We ran harmonic transition-state theory on rev-vdW-DF2 on the surface reaction MoOCl4_ads → MoCl4_ads + O_ads on Mo(110) with 10.7 × 10¹⁴ cm⁻² of preadsorbed Si (1.12 nm² cell) (remark: this method missed its lab check on clean surfaces' barriers; the surface itself rearranges; an adsorbed state may be short-lived; it may split as it lands; a ligand has nearly left the adsorbed molecule; may be too fast, as any rise to the separated fragments isn't counted) and found that its base-10 logarithm of the forward reaction rate constant in s⁻¹ at 200 °C is 6.8, its base-10 logarithm of the forward reaction rate constant in s⁻¹ at 300 °C is 7.7 and its base-10 logarithm of the forward reaction rate constant in s⁻¹ at 400 °C is 8.4. When the surface reaction Si3H8(ads) + Cl(ads) → SiH3SiH2SiH2(ads) + HCl(ads) on Co/Si-terminated CoSi(100) is calculated with RPBE//rev-vdW-DF2 (remark: not checked against measurements; an adsorbate has partly split), the surface reaction energy ΔE, each adsorbate in its own cell is 0.64 eV. We ran r2SCAN+rVV10 on the reaction SiH2(g) → SiH2* (addition to dangling bonds; the Si atom bridges the two sites) at the two atoms of one dimer (bare Si and bare Si) on bare Si(001)-2×1 surface (2.36 nm² cell) (remark: this method missed its lab check on barriers; no saddle was found) and found that its forward barrier from the beginning of the reaction path is 0.00 eV. We ran a mean-field microkinetic model on r2SCAN+rVV10//rev-vdW-DF2 (worse than guessing on published processes) on thermal ALD of Ir on Ir(111) from IrH(CO)4, then H2O2 (doses: 10 Pa for 2 s then 100 Pa for 10 s, with 5 s purges) (remark: this model missed its lab check; the model has no sink for the precursor's carbon, so any that stays limits growth) and found that its lower bound of the atomic layer deposition temperature window, scanned over 50–400 °C is 50 °C.